{"compound": "HfSnSiO₆", "space_group": "P2", "system": "uniaxially strained by +3% along [010], zero transverse strain", "method": "DFT (LDA)", "remark": "doubtful", "hole mass (harmonic mean over directions) [m_e]": 3.140}
{"compound": "HfBi₂PbO₆", "space_group": "R32", "system": "at 6 GPa", "method": "WC", "hole mass (harmonic mean over directions) [m_e]": 0.693}
{"compound": "RbCsClI", "space_group": "P4mm", "system": "(001)-plane biaxial strain: -3.6%, cell clamped out of plane", "method": "DFT (LDA)", "remark": "doubtful", "hole mass (harmonic mean over directions) [m_e]": 1.027}
{"compound": "SrSc2B2O7", "space_group": "R32", "method": "DFT (LDA)", "remark": "doubtful", "hole mass (harmonic mean over directions) [m_e]": 4.211}